1. triclinic Cu<sub>12</sub>Si<sub>12</sub>O<sub>37</sub> [P1]: r2SCAN+U atomic volume 15.3 A^3/atom
2. YCF7 [P-3]: r2SCAN+rVV10 atomic volume 14.8 A^3/atom